Calculated properties

[r2SCAN+rVV10] layered hexagonal (held flat) AlN with Y on 16.7% of the cation sites, clamped to the wurtzite phase's (0001) plane at +2% biaxial strain, one quasi-random Al40Y8N48 cell: average AIM (Bader) charge of Al = 2.51 e, average AIM (Bader) charge of Y = 1.95 e, average AIM (Bader) charge of N = -2.42 e
[r2SCAN+rVV10] layered hexagonal phase of AlN containing magnesium at 25% and tantalum at 12.5% of the cation sites, constrained to stay flat, wz (0001) in-plane lattice, ε∥ = +1%, 1 SQS, Al₃₀Mg₁₂Ta₆N₄₈: average AIM (Bader) charge of Al = 2.52 e, average AIM (Bader) charge of Ta = 2.52 e, average AIM (Bader) charge of Mg = 1.70 e, average AIM (Bader) charge of N = -2.31 e
[r2SCAN+rVV10] Al,Ta co-doped antipolar orthorhombic Pbca HfO₂ with 12.5% Al and 12.5% Ta on the cation sites, zero stress, one Hf₂₄Al₄Ta₄O₆₄ special quasirandom structure (SQS): average AIM (Bader) charge of Al = 2.60 e, average AIM (Bader) charge of Hf = 2.73 e, average AIM (Bader) charge of Ta = 3.04 e, average AIM (Bader) charge of O = -1.38 e
[r2SCAN+rVV10] Al,Ce-codoped m-HfO₂ (P21/c), 12.5% Al and 6.25% Ce per cation site, compensating V_O on 3.12% of O sites, zero stress, one Hf₂₆Al₄Ce₂O₆₂ special quasirandom structure (SQS): average AIM (Bader) charge of Al = 2.59 e, average AIM (Bader) charge of Hf = 2.71 e, average AIM (Bader) charge of Ce = 2.39 e, average AIM (Bader) charge of O = -1.38 e
[r2SCAN+rVV10] (Mg, Hf)-codoped w-AlN with Mg on 4.17% and Hf on 4.17% of cation sites, zero stress, one Al₄₄Mg₂Hf₂N₄₈ special quasirandom structure (SQS): average AIM (Bader) charge of Al = 2.50 e, average AIM (Bader) charge of Mg = 1.69 e, average AIM (Bader) charge of Hf = 2.34 e, average AIM (Bader) charge of N = -2.46 e
[r2SCAN+rVV10] cubic zinc-blende AlN with 50% of the cations substituted by Cr, zero stress, one Al₂₄Cr₂₄N₄₈ special quasirandom structure (SQS) (remark: an electronic state is unsure): average AIM (Bader) charge of Al = 2.49 e, average AIM (Bader) charge of Cr = 1.51 e, average AIM (Bader) charge of N = -2.00 e
[r2SCAN+rVV10] zinc blende AlN with Ca on 25% of the cation sites and Zr on 25% of the cation sites, stress-free, one quasi-random Al24Ca12Zr12N48 cell: average AIM (Bader) charge of Al = 2.47 e, average AIM (Bader) charge of Zr = 2.23 e, average AIM (Bader) charge of Ca = 1.43 e, average AIM (Bader) charge of N = -2.15 e
[r2SCAN+rVV10] w-Al₀.₈₃Sc₀.₁₇N with mutually compensating cation and nitrogen vacancies (2.08% and 2.08% of the respective sublattices), zero stress, one Al₃₉Sc₈N₄₇ special quasirandom structure (SQS): average AIM (Bader) charge of Al = 2.49 e, average AIM (Bader) charge of Sc = 1.89 e, average AIM (Bader) charge of N = -2.39 e
[r2SCAN+rVV10] cubic zinc-blende AlN with 12.5% of the cations substituted by Mg and 12.5% by Si, zero stress, one Al₃₆Mg₆Si₆N₄₈ special quasirandom structure (SQS): average AIM (Bader) charge of Al = 2.49 e, average AIM (Bader) charge of Si = 3.14 e, average AIM (Bader) charge of Mg = 1.69 e, average AIM (Bader) charge of N = -2.47 e
[r2SCAN+rVV10] tetragonal P42/nmc phase of Hf₀.₅Zr₀.₅O₂ with Al (6.25% of cation sites) and Sc (6.25% of cation sites), charge-balanced by vacancies on 3.12% of the O sublattice, zero stress, one Hf₁₄Zr₁₄Al₂Sc₂O₆₂ special quasirandom structure (SQS) (remark: the tetragonal cell is distorted, and is tetragonal only on average): average AIM (Bader) charge of Al = 2.58 e, average AIM (Bader) charge of Hf = 2.73 e, average AIM (Bader) charge of Zr = 2.69 e, average AIM (Bader) charge of Sc = 2.13 e, average AIM (Bader) charge of O = -1.38 e
[r2SCAN+rVV10] wurtzite AlN alloyed with In at 8.33% of the cation sites, (0001) thin film under 0% biaxial strain, one quasirandom Al₄₄In₄N₄₈ supercell: average AIM (Bader) charge of Al = 2.50 e, average AIM (Bader) charge of In = 1.55 e, average AIM (Bader) charge of N = -2.42 e
[r2SCAN+rVV10] polar orthorhombic (Pca21) Hf0.5Zr0.5O2 with Al on 12.5% of the cation sites, Si on 6.25% of the cation sites and compensating vacancies on 3.12% of the O sites, stress-free, one quasi-random Hf13Zr13Al4Si2O62 cell (remark: the polar phase is strongly distorted): average AIM (Bader) charge of Al = 2.60 e, average AIM (Bader) charge of Hf = 2.71 e, average AIM (Bader) charge of Zr = 2.68 e, average AIM (Bader) charge of Si = 3.30 e, average AIM (Bader) charge of O = -1.41 e
[r2SCAN+rVV10] antipolar orthorhombic (Pbca) Hf₀.₅Zr₀.₅O₂ doped with 6.25 cat.% Al, charge-compensated by oxygen vacancies on 1.56% of the O sites, in-plane cell vectors of the polar phase's (111) plane scaled by -2% biaxial strain, own orientation of lowest energy, one special quasi-random Hf₁₅Zr₁₅Al₂O₆₃ cell: average AIM (Bader) charge of Al = 2.60 e, average AIM (Bader) charge of Hf = 2.72 e, average AIM (Bader) charge of Zr = 2.68 e, average AIM (Bader) charge of O = -1.37 e
[r2SCAN+rVV10] wurtzite Al₀.₇₅Sc₀.₂₅N alloyed with Ga at 16.7% of the cation sites, zero stress, one Al₂₈Sc₁₂Ga₈N₄₈ special quasirandom structure (SQS): average AIM (Bader) charge of Al = 2.50 e, average AIM (Bader) charge of Ga = 1.65 e, average AIM (Bader) charge of Sc = 1.89 e, average AIM (Bader) charge of N = -2.20 e
[r2SCAN+rVV10] layered hexagonal (held flat) AlN with Ca on 4.17% of the cation sites and O on 4.17% of the anion sites, stress-free, one quasi-random Al46Ca2N46O2 cell: average AIM (Bader) charge of Al = 2.52 e, average AIM (Bader) charge of Ca = 1.40 e, average AIM (Bader) charge of N = -2.51 e, average AIM (Bader) charge of O = -1.74 e
[r2SCAN+rVV10] wurtzite AlN alloyed with Lu at 16.7% of the cation sites, (0001) thin film under +2% biaxial strain, one quasirandom Al₄₀Lu₈N₄₈ supercell: average AIM (Bader) charge of Al = 2.49 e, average AIM (Bader) charge of Lu = 1.95 e, average AIM (Bader) charge of N = -2.40 e